When SiH3(NiPr2)/θ-TaN(0001) with a full monolayer of NH on the next-layer N positions (adsorbed as the whole molecule, 1.12 per square nanometre) is calculated with r2SCAN+rVV10 (remark: an idealized termination), the minimum nonbonded H(ads)···H(surf) distance is 2.08 Å and the largest change in silicon-hydrogen bond length on adsorption is -0.011 Å.
When Si(nPr)Cl3 adsorbed on α-cristobalite SiO2(101) with 2.4 OSiMe3 and 2.4 OH per nm² (adsorbed as the whole molecule, 0.61 per square nanometre) is calculated with r2SCAN+rVV10 (remark: one of several forms of this termination), the minimum nonbonded H(ads)···H(surf) distance is 2.15 Å and the largest change in silicon-chlorine bond length on adsorption is 0.011 Å.
We ran r2SCAN+rVV10 on HF on C(100)-(2×1):H with one H per dimer carbon (adsorbed as the whole molecule, 0.99 per square nanometre) and found that its minimum nonbonded H(ads)···H(surf) distance is 1.92 Å and its largest change in fluorine-hydrogen bond length on adsorption is 0.005 Å.
When HCOOH adsorbed on Si0.5Ge0.5(100)-(2×1), with one H on each dimer atom (coverage 0.82 per nm², intact) is calculated with r2SCAN+rVV10 (remark: one random arrangement of the alloy; at best metastable, as a reacted form is lower in r2SCAN+rVV10), the minimum nonbonded H(ads)···H(surf) distance is 1.76 Å, the largest change in carbon-oxygen bond length on adsorption is -0.013 Å, the largest change in oxygen-hydrogen bond length on adsorption is 0.008 Å and the largest change in carbon-hydrogen bond length on adsorption is 0.000 Å.